First-principles data

[r2SCAN+rVV10] trigonal YGaInN3 (P3m1) (remark: doubtful): harmonic mean of the directional hole effective masses = 0.673 m_0
[revTPSS] orthorhombic CdVO3 (Cmmm) (remark: doubtful): harmonic mean of the directional hole effective masses = 1.494 m_0
[GLLB-SC] Li2TaNbO6 (R3), -1% biaxial strain in the (0001) plane: harmonic mean of the directional hole effective masses = 2.236 m_0
[PBE+D3(BJ)] tetragonal ScNbS4 (I-4): harmonic mean of the directional hole effective masses = 2.315 m_0
[DFT-r2SCAN] monoclinic WPbSi2O8 (Pm): harmonic mean of the directional hole effective masses = 0.833 m_0
[PBE+D3(BJ)] monoclinic HfSSe (P2/m): harmonic mean of the directional hole effective masses = 0.336 m_0
[DFT-PBE] monoclinic PbGa2O4 (Cc), +1.5% biaxial strain in the (001) plane (remark: doubtful): harmonic mean of the directional hole effective masses = 1.579 m_0
[PBE+D3] tetragonal Ge5SiN8 (I-4) (remark: doubtful): harmonic mean of the directional hole effective masses = 1.491 m_0
[GFN1-xTB (tight binding)] TiO2 (P6222), +1% biaxial strain in the (10-10) plane: harmonic mean of the directional hole effective masses = 2.662 m_0, E(ε) − E(0) = 0.869 meV/atom, mean biaxial stress (tension positive) = 0.815 GPa; vs lab value: unstrained TiO2 (anatase, I41/amd): hole mass 0.8 m_e
[DFT-PBEsol] tetragonal Cs2LiInCl6 (P4/mmm), +1.6% biaxial strain in the (001) plane, other dimensions held: harmonic mean of the directional hole effective masses = 1.858 m_0, E(ε) − E(0) = 2.185 meV/atom, mean biaxial stress (tension positive) = 1.024 GPa
[SCAN] monoclinic Y3Ga2Al3N8 (Pm), on the lattice of In3Ga2Al3N8 (remark: doubtful: the cell isn't fully relaxed): harmonic mean of the directional hole effective masses = 2.969 m_0
[vdW-DF] anatase HfO2 (I41/amd), +1% biaxial strain in the (001) plane, other dimensions held (remark: doubtful): harmonic mean of the directional hole effective masses = 1.905 m_0
[LAK] cubic Cs4CdPb3Br12 (Im-3m) (remark: doubtful): harmonic mean of the directional hole effective masses = 0.344 m_0
[RPBE] 2H-copper(I) gallium oxide (P63/mmc), +3% biaxial strain in the (0001) plane, other dimensions held (remark: doubtful): harmonic mean of the directional hole effective masses = 3.550 m_0
[DFT-PBE] Al6PAs2Sb3 (P3m1): harmonic mean of the directional hole effective masses = 0.263 m_0
[DFT-PBEsol] trigonal Rb2PtC2 (P-3m1) (remark: doubtful): harmonic mean of the directional hole effective masses = 0.422 m_0
[DFT-PBE] CdInAlSe4, sheet, on the lattice of CdInAlS4: harmonic mean of the directional hole effective masses = 0.457 m_0
[WC] tetragonal ScInN2 (P4/mmm) (remark: doubtful): harmonic mean of the directional hole effective masses = 0.516 m_0
[DFT-PBE] orthorhombic zirconium titanate (ZrTiO4) (Pmn21), -1.5% biaxial strain in the (001) plane: harmonic mean of the directional hole effective masses = 2.438 m_0, E(ε) − E(0) = 4.999 meV/atom, mean biaxial stress (tension positive) = -4.312 GPa
[DFT-PBEsol] Cs2CdTe2O6 (R-3m) (remark: doubtful): harmonic mean of the directional hole effective masses = 1.905 m_0
[r2SCAN+D3(BJ)] Ga6Se5S (Cm): harmonic mean of the directional hole effective masses = 0.338 m_0
[GLLB-SC] hexagonal NaInGeS4 (P63) (remark: doubtful): harmonic mean of the directional hole effective masses = 1.550 m_0
[DFT-PBEsol] thenardite (Na2SO4) (Fddd), +4.5% biaxial strain in the (001) plane, other dimensions held (remark: doubtful): harmonic mean of the directional hole effective masses = 7.477 m_0
[PBE+D3(BJ)] spinel cadmium gallium oxide (Fd-3m) (remark: doubtful): harmonic mean of the directional hole effective masses = 1.406 m_0